Simulation summary

a two-atom system of uncharged S and In in free space (head-on approach along the lowest potential curve found, at the stated c.m. energy) was studied in scalar-relativistic ωB97M-V (remark: not checked against measurements), where its distance of closest approach (at 1 eV) equals 1.760 Å, its distance of closest approach (at 3 eV) equals 1.689 Å, its distance of closest approach (at 10 eV) equals 1.536 Å, its distance of closest approach (at 30 eV) equals 1.320 Å, its distance of closest approach (at 100 eV) equals 1.038 Å and its distance of closest approach (at 300 eV) equals 0.803 Å.
the breaking of the In-O bond in a cluster model of In2O3, InF2(H2O)-OIn(OH)2(H2O), on reaction with HF in the aqueous phase (3 additional explicit water molecules, 1 M etchant, pathway in which the metal first binds the incoming group) was studied in LC-ωPBE-D3(BJ)/SMD//B3LYP-D4 (remark: this method missed its lab check; includes the metal's uptake of water; the metal may hold too few waters; forms with a further bridge, which can be much lower, were left out), where its Gibbs energy of the reactant complex relative to the separated reactants (25 °C) equals -57.4 kJ/mol, its Gibbs energy of the first transition state relative to the separated reactants (In-F forms, 25 °C) equals -40.5 kJ/mol, its Gibbs energy of the intermediate relative to the separated reactants (with the bond whole and a new group other than water on the metal, 25 °C) equals -92.5 kJ/mol, its Gibbs energy of the second transition state relative to the separated reactants (In-O breaks and H transfer, 25 °C) equals -44.4 kJ/mol and its Gibbs energy of the product complex relative to the separated reactants (25 °C) equals -53.3 kJ/mol.
An In atom (bonded to 6 O; 3.60 Å from the defect) at interstitial H (charge -1; as a hydroxyl; nearest metals In at 2.6 Å, In at 2.8 Å, In at 2.8 Å, In at 2.9 Å and Ga at 3.0 Å) in amorphous InGaO_x (In/Ga = 3/1) was studied in r2SCAN meta-GGA (remark: such values missed their lab check, which had only other elements; a learned potential made the glass; the structure isn't a minimum in HSE06; it may ionize in a larger cell; metals trap two of the electrons, and in HSE06 such forms are almost never as stable as charge +1; includes a lasting rearrangement of the glass), where its quadrupole coupling C_Q of ¹¹⁵In equals -184 MHz and its field-gradient asymmetry η equals 0.64.
P42/nmc-phase HfO2 whose cation sites are 3.12% Ba and whose O sites are 1.56% vacant, the vacancies compensating the dopant (ε_xx = ε_yy = +2% referred to the polar phase's (001) plane, this phase's own lowest-energy orientation, one SQS realization, Hf31BaO63) was studied in DFT-LDA (remark: not checked against measurements; the tetragonal cell is distorted, and is tetragonal only on average), where its shortest edge of the pseudocubic cell equals 4.993 Å, its middle edge of the pseudocubic cell equals 5.078 Å and its longest edge of the pseudocubic cell equals 5.306 Å.